crystal	functional	remark	high-frequency (clamped-ion) inverse interface capacitance [m²/F]	frozen-ion interfacial contribution to the equivalent oxide thickness [Å]
P4/nmm LaOBr(001) on P63/mmc Ti(0001)	r²SCAN+rVV10	an idealized interface; this method failed its lab check	-3.6	-1.3
t-ZrO₂(101)/1L WS₂ interface	r²SCAN+rVV10	an idealized interface; this method failed its lab check	10.5	3.6
Fm-3m CaF2(110) on Im-3m Mo(110)	r²SCAN+rVV10	an idealized interface; this method failed its lab check	0.2	0.1
orthorhombic ScAlN₂(110)/body-centered cubic Mo(110) interface	r²SCAN+rVV10	an idealized interface; this method failed its lab check	-1.6	-0.6
orthorhombic SrHfO₃(001)/fcc Ni(110) interface	r²SCAN+rVV10	an idealized interface; this method failed its lab check	-1.3	-0.4
rhombohedral LiTaO₃(112̄0)/face-centered cubic Rh(110) interface	r²SCAN+rVV10	an idealized interface; this method failed its lab check	-1.4	-0.5
P3221 SiO2(01-11) on Im-3m Ta(100)	r²SCAN+rVV10	carriers leaked into the film; an idealized interface; this method failed its lab check	-1.3	-0.5
tetragonal LaOF(001)/hexagonal Ru(101̄0) interface	r²SCAN+rVV10	an idealized interface; this method failed its lab check	-1.0	-0.3
Pm-3m BaZrO3(110) on Fm-3m Ni(110)	r²SCAN+rVV10	an idealized interface; this method failed its lab check	-1.7	-0.6
F-43m BN(110) on P-6m2 WN(0001)	r²SCAN+rVV10	an idealized interface; this method failed its lab check	-1.1	-0.4
Pnma YF3(010) on Im-3m Mo(110)	r²SCAN+rVV10	an idealized interface; this method failed its lab check	-0.5	-0.2
trigonal GeO₂(101̄0)/face-centered cubic Pd(111) interface	r²SCAN+rVV10	an idealized interface; this method failed its lab check	-3.1	-1.1
α-CaF₂(111)/phosphorene interface	r²SCAN+rVV10	an idealized interface; this method failed its lab check	7.2	2.5
tetragonal LaOCl(001)/cubic Ir(100) interface	r²SCAN+rVV10	an idealized interface; this method failed its lab check	-1.3	-0.4
epitaxial SrZrO₃/Ge(001) interface, with 6 added O atoms	r²SCAN+rVV10	an idealized interface; not checked against measurements	5.5	1.9
tetragonal MgF₂(100)/body-centered cubic W(110) interface	r²SCAN+rVV10	an idealized interface; this method failed its lab check	0.7	0.2
t-ZrO₂(001)/hexagonal MoN(101̄0) interface	r²SCAN+rVV10	an idealized interface; this method failed its lab check	-1.0	-0.3
P3221 SiO2(10-10) on Im-3m W(110)	r²SCAN+rVV10	an idealized interface; this method failed its lab check	-2.6	-0.9
HfO₂(011) (Pbca)/3C-Ag(111) interface	r²SCAN+rVV10	an idealized interface; this method failed its lab check	1.8	0.6
orthorhombic LaLuO₃(100)/cubic FeCo(110) interface	r²SCAN+rVV10	an idealized interface; this method failed its lab check	-0.3	-0.1
P42/nmc ZrO2(001) on monolayer MoTe2	r²SCAN+rVV10	an idealized interface; this method failed its lab check	11.3	3.9
trigonal SiO₂(101̄0)/tetragonal MoO₂(100) interface	r²SCAN+rVV10	an idealized interface; this method failed its lab check	1.9	0.6
orthorhombic perovskite YScO₃(001)/cubic NiAl(110) interface	r²SCAN+rVV10	an idealized interface; this method failed its lab check	0.4	0.1
HfO₂(011) (Pbca)/hexagonal Ti(0001) interface	r²SCAN+rVV10	an idealized interface; this method failed its lab check	-1.9	-0.7
R-3c Ga2O3(0001) on Fm-3m Cu(111)	r²SCAN+rVV10	an idealized interface; this method failed its lab check	-1.7	-0.6
orthorhombic YAlO₃(100)/face-centered cubic Au(110) interface	r²SCAN+rVV10	an idealized interface; this method failed its lab check	2.2	0.8
I41/amd HfSiO4(101) on Fm-3m Cu(100)	r²SCAN+rVV10	an idealized interface; this method failed its lab check	1.1	0.4
zircon-type HfSiO₄(110)/cubic TiC(100) interface	r²SCAN+rVV10	an idealized interface; this method failed its lab check	2.7	0.9
Pbca HfO2(001) on Pnma NiSi(001)	r²SCAN+rVV10	an idealized interface; this method failed its lab check	-0.4	-0.1
P-3m1 Ca(OH)2(0001) on Fm-3m Ir(111)	r²SCAN+rVV10	an idealized interface; this method failed its lab check	-0.7	-0.3
rhombohedral LaAlO₃(011̄2)/face-centered cubic Rh(100) interface	r²SCAN+rVV10	an idealized interface; this method failed its lab check	2.1	0.7
cubic BaF₂(111)/3C-Ag(111) interface	r²SCAN+rVV10	an idealized interface; this method failed its lab check	1.3	0.4